{"compound": "tantala", "space_group": "I4_1/amd", "method": "DFT-PBEsol", "remark": "without LO-TO splitting", "ω_max(Γ) [cm-1]": 980}
{"compound": "chromium sesquisulfide", "space_group": "R-3c", "method": "r²SCAN+rVV10", "signed distance to the hull of all other phases (positive above) [meV atom⁻¹]": 6}
{"compound": "γ-indium monoselenide", "space_group": "R3m", "method": "an optimally tuned hybrid (PBE-based)", "optimally tuned short-range exact-exchange fraction [%]": 26.9, "spread of the Wannier function used for tuning [Å²]": 3.04}
{"compound": "LiHgO", "space_group": "C2/m", "method": "an independent-particle absorption spectrum (r²SCAN, shifted to HSE06's gap)", "threshold energy hν for an absorption coefficient of 1 per micron [eV]": 2.12, "electronic contribution to the relative permittivity at the independent-particle level": 5.01, "static birefringence Δn (IPA)": 0.599, "static refractive index in the independent-particle approximation": 2.24, "computed energy of the absorption threshold above the fundamental gap [eV]": 0.00}